Computed values

Compound & Symmetry & System & Functional & Result \\
\hline
MgRh2BiO6 & R3 & F substituting for O (3-fold site), 1 in 24 & mBEEF & N(E) within ~0.4 eV of E$_{F}$ 0.260 states/eV per atom \\
Rb$_{2}$K$_{4}$SbBi & #187 & Sr-on-Rb substitution (next to 3 Bi and 6 K), x_Sr = 12.5% & r²SCAN & cell length a 6.272 Å; c 10.92 Å; mean distance between the dopant and its 9 nearest neighbours 3.873 Å; ΔV/V (per-atom volumes) -0.600 % \\
Cu2 Hg1 Sn1 Te4 & #121 & Pb substituting for Cu, with 10% lead & r²SCAN & cell length a 6.334 Å; c 12.50 Å; mean distance between the dopant and its 4 nearest neighbours 3.109 Å; ΔV/V (per-atom volumes) 3.564 % \\
CaHgO$_{2}$(11-20) surface & #194 & thickness t = 7.1 Å & SOGGA & EA 2.55 eV \\